First-principles data

compound & symmetry & system & expt. & theory & remark & magnetization M [μB/atom] \\
\hline
tetragonal Mn$_7$Ga & I4/mmm & - & - & GGA-PBEsol & - & 0.3 \\
BaMnOsO6 & P312 & spins parallel & - & AM05 & - & 0.3 \\
monoclinic ZrV$_2$Se$_4$ & Cm & - & - & GGA-PBEsol & - & 0.1 \\
orthorhombic W$_5$Mn & Cmmm & - & - & r²SCAN & - & 0.3 \\
rhombohedral CdMnSe$_2$ & R3m & - & - & r²SCAN & not the ground state & 1.2 \\
tetragonal Co$_2$PtPd & P4/mmm & +1% uniaxial strain along [001] & - & DFT-LDA & - & 1.1 \\
CrIr3 & Pm-3m & +0.75% uniaxial strain along [111] & - & GGA-PBEsol & - & 0.3 \\
tetragonal Zr$_2$TaMn$_3$ & P4/mmm & -0.8% uniaxial strain along [001] & - & optPBE-vdW & - & 0.0 \\
orthorhombic LaCoSi$_2$ & Cmcm & - & - & r²SCAN & - & 0.2 \\
cubic MoRhCoCu & F$\bar{4}$3m & - & - & r2SCAN-L & not the ground state & 0.3 \\
rhombohedral NpNi$_2$ & R$\bar{3}$m & - & NpNi2 (cubic Laves phase (MgCu2 type), Fd-3m): saturation moment per atom = 0.333 μB (magnetization) & SCAN+rVV10 & - & 0.0 \\
monoclinic Cu$_2$NiSnO$_4$ & P2/m & spins up-down-up-down & - & HSE & - & 0.0 \\
trigonal Ni$_3$In$_2$ & P$\bar{3}$m1 & on the lattice of Au3In2 & - & TPSS & - & 0.2 \\
Mo2Re2S3Te5 & P3m1 & at 1.5 GPa & - & HSE03 & - & 0.1 \\
rhombohedral Ni$_5$Cu$_3$ & R$\bar{3}$m & - & - & DFT-LDA & doubtful & 0.2 \\
cubic Li$_2$NiIn & F$\bar{4}$3m & on the lattice of Li2PtIn & - & WC & - & 0.0 \\
tetragonal Co$_4$Fe$_3$Ni & P$\bar{4}$m2 & at 3 GPa & - & r²SCAN & - & 2.0 \\
rhombohedral Co$_3$Ni$_2$AgIn$_2$ & R3m & - & - & r²SCAN & - & 0.8 \\
triclinic CoMn$_2$TaO$_6$ & P1 & - & - & r²SCAN & - & 0.2 \\
cubic Co$_7$Ni & Fm$\bar{3}$m & - & - & BEEF-vdW & - & 1.5 \\
tetragonal NaMnSb$_2$ & P4/nmm & - & - & EV93 & - & 0.0 \\
Ti2FeIr2CuGa2 & P-4m2 & -1.5% biaxial strain in the (001) plane & - & AM05 & - & 0.0 \\
tetragonal Ti$_3$AuIn$_2$ & P4/mmm & on the lattice of Sc3AuIn2 & - & r²SCAN & - & 0.7 \\
rhombohedral FeNiTi$_2$O$_6$ & R3 & - & - & vdW-DF-C09 & - & 0.6 \\
tetragonal IrMn & P4/mmm & +3.6% shear strain between [110] and [001] & - & r²SCAN & - & 0.0 \\
tetragonal ZnCoC$_4$N$_4$Se$_4$ & I$\bar{4}$ & - & - & HISS & - & 0.2 \\
rhombohedral CrP$_2$Se$_6$ & R3 & - & - & TM & - & 0.2 \\
tetragonal CoCuO$_4$ & I4$_1$md & - & - & MS0 & doubtful: the run may have ended in a false, metastable or unconverged electronic or spin state & 0.5 \\
monoclinic Nb$_5$Fe & C2/m & - & - & r²SCAN & - & 0.1 \\
trigonal Sr$_2$NiF$_6$ & P$\bar{3}$m1 & - & - & HSE & - & 0.2 \\
hexagonal RbVBr$_3$ & P6$_3$/mmc & - & - & HSE & - & 0.6 \\
orthorhombic Pb$_3$ZrTiRuO$_9$ & Amm2 & -1.2% biaxial strain in the (100) plane & - & GGA-PBEsol & - & 0.1 \\